formula & symmetry & case & method & result \\
\hline
PtSnYb & P-62m & Sn-119 Moessbauer spectrometry & DFT-r2SCAN & Sn IS vs. CaSnO$_3$ or SnO$_2$ 1.74 mm/s; Sn Mössbauer ΔE$_Q$ -0.52 mm/s; electric field gradient V$_{zz}$ at Sn 5.76 ×10²¹ V/m²; asymmetry parameter η of the Sn EFG tensor 0.78 \\
CoRh$_4$V$_4$ & I4/mmm & - & DFT-r2SCAN & unscreened plasma frequency 3.08 eV; r.m.s. Fermi speed 2.31 ×10⁵ m/s; electrical resistivity times electron MFP 13.3 ×10⁻¹⁶ Ω m²; lowest Drude plasma frequency 2.82 eV; plasma frequency along the direction where it is highest 3.54 eV; product of resistivity and electron mean free path along the most favourable axis 10.4 ×10⁻¹⁶ Ω m² \\
LaCoCuSi2 & I-4m2 & - & DFT-r2SCAN & net magnetization 0.3 μB per atom \\
AsCuMg & P4/nmm & - & DFT-r2SCAN & shear modulus 38.9 GPa; modulus of elasticity 101 GPa; Poisson's ratio 0.31; crystallographic density D$_x$ 5.50 g/cm^3; incompressibility K 86.5 GPa; Ranganathan–Ostoja-Starzewski anisotropy index 1.8 \\
RhSmSn & P-62m & - & DFT-r2SCAN & electric field gradient V$_{zz}$ at Sn -5.44 ×10²¹ V/m²; asymmetry parameter η of the Sn EFG tensor 0.47 \\
BiSbTe$_3$ & P2/m & - & DFT-HSE06 & calculated minimum vertical gap between the valence and conduction bands 0.63 eV; calculated band gap including spin-orbit coupling 0.14 eV; calculated minimum direct band gap with spin-orbit coupling 0.18 eV \\
Au$_3$NbZr$_4$ & P4/mmm & - & DFT-r2SCAN & mean atomic volume 20 Å³ per atom \\
In$_3$TaZr$_{12}$ & P4/mmm & - & DFT-r2SCAN & average Bader volume per Zr atom 19.9 Å3; average Bader volume per Ta atom 31.0 Å3; average Bader volume per In atom 28.9 Å3 \\
SbTe$_5$Y$_6$ & C2/m & - & r2SCAN+rVV10 & DOS at the Fermi level (SOC included) 0.50 per eV per atom \\
Cl$_2$H$_2$Th & R-3m & - & r2SCAN+rVV10 & nearest-neighbour Th–H distance 2.25 angstrom; nearest-neighbour H–Cl distance 2.53 angstrom \\
In$_4$SnTe$_5$ & I4/mmm & - & r2SCAN+rVV10 & average Bader volume per In atom 23.2 Å3; average Bader volume per Sn atom 24.9 Å3; average Bader volume per Te atom 36.6 Å3 \\
Rb$_2$Pt(H$_2$O$_2$)(CN)$_4$ & C2/c & - & DFT-r2SCAN & m$_h$* (∥ c) 0.19 m₀ \\